First-principles data

DFT-PBEsol gives AlAuFe₃B₇ (Pm, no. 6) a density of 7.008 g/cm³, a mean distance to the nearest neighbour of 1.930 Å, a lattice constant a of 3.729 Å, a lattice constant b of 2.822 Å, a lattice constant c of 10.53 Å and a β of the conventional cell of 92.54 °.
DFT-PBEsol gives NaLaSi4 (Pmmm) a density of 3.652 g/cm³, a mean distance to the nearest neighbour of 2.608 Å, a lattice constant a of 4.123 Å, a lattice constant b of 4.392 Å, a lattice constant c of 6.885 Å and a mean distance from the Na site to its 16 nearest neighbours of 3.410 Å.
r2SCAN+rVV10 gives Cd2SSe (P4/nmm) a density of 6.536 g/cm³, a mean distance to the nearest neighbour of 2.704 Å, a lattice constant a of 3.927 Å, a lattice constant c of 11.07 Å and a mean distance from the Cd site to its 3 nearest neighbours of 2.748 Å.
DFT-PBEsol gives Al₈Ni₄Th (I4/mmm, no. 139) a density of 6.012 g/cm³, a mean distance to the nearest neighbour of 2.586 Å, a lattice constant a of 8.630 Å, a lattice constant c of 5.063 Å and a mean distance from the Ni site to its 10 nearest neighbours of 2.565 Å.
DFT-PBE gives WNi2Al (Fm-3m) a density of 10.55 g/cm³, a mean distance to the nearest neighbour of 2.560 Å, a lattice constant a of 5.912 Å and a mean distance from the W site to its 8 nearest neighbours of 2.560 Å.
DFT-PBEsol predicts that PtLa₂O₄ (I4/mmm, no. 139) has a density of 8.711 g/cm³, a mean distance to the nearest neighbour of 2.215 Å, a lattice constant a of 4.031 Å, a lattice constant c of 12.60 Å and a mean distance from the Pt site to its 4 nearest neighbours of 2.015 Å.
DFT-PBEsol predicts that CuCo (Pm3̄m, no. 221) has a density of 9.359 g/cm³, a mean distance to the nearest neighbour of 2.417 Å, a lattice constant a of 2.791 Å and a mean distance from the Co site to its 8 nearest neighbours of 2.417 Å.
DFT-PBE predicts that NaLiSc2S4 (P4/mmm) has a density of 2.799 g/cm³, a mean distance to the nearest neighbour of 2.561 Å, a lattice constant a of 5.360 Å, a lattice constant c of 5.123 Å and a mean distance from the S site to its 6 nearest neighbours of 2.640 Å.
rev-vdW-DF2 predicts that Cr2SbTe2 (P63/mmc) has a density of 6.739 g/cm³, a mean distance to the nearest neighbour of 2.685 Å, a lattice constant a of 3.913 Å, a lattice constant c of 17.87 Å and a mean distance from the Cr site to its 7 nearest neighbours of 2.757 Å.
DFT-PBE gives MnPbS₃ (P6₃mc, no. 186) a density of 5.558 g/cm³, a mean distance to the nearest neighbour of 2.423 Å, a lattice constant a of 6.572 Å, a lattice constant c of 5.723 Å and a mean distance from the Pb site to its 12 nearest neighbours of 3.391 Å.
DFT-PBEsol gives AlGa₂GdO₆ (Cm, no. 8) a density of 5.871 g/cm³, a mean distance to the nearest neighbour of 1.872 Å, a lattice constant a of 12.63 Å, a lattice constant b of 3.194 Å, a lattice constant c of 6.018 Å and a β of the conventional cell of 102.0 °.
DFT (LDA) gives Te3MoO12 (Im-3m) a density of 5.244 g/cm³, a mean distance to the nearest neighbour of 1.877 Å, a lattice constant a of 7.517 Å and a mean distance from the Te site to its first shell of neighbours of 1.881 Å.
DFT-PBEsol gives SnTlF₃ (Pm3̄m, no. 221) a density of 6.355 g/cm³, a mean distance to the nearest neighbour of 2.507 Å, a lattice constant a of 4.631 Å and a mean distance from the Tl site to its 12 nearest neighbours of 3.275 Å.
DFT-PBEsol gives AlGa₂InSe₆ (R3, no. 146) a density of 5.685 g/cm³, a mean distance to the nearest neighbour of 2.545 Å, a lattice constant a of 6.572 Å, a lattice constant c of 17.69 Å and a mean distance from the Se site to its 4 nearest neighbours of 2.630 Å.
DFT-r2SCAN predicts that AgAu₃Pd (P3m1, no. 156) has a density of 13.92 g/cm³, a mean distance to the nearest neighbour of 2.698 Å, a lattice constant a of 4.474 Å, a lattice constant c of 5.542 Å and a mean distance from the Ag site to its 8 nearest neighbours of 2.893 Å.
DFT-r2SCAN gives Ge₆S₅Se (P2/m, no. 10) a density of 4.671 g/cm³, a mean distance to the nearest neighbour of 2.701 Å, a lattice constant a of 6.649 Å, a lattice constant b of 3.841 Å, a lattice constant c of 9.399 Å and a β of the conventional cell of 90.07 °.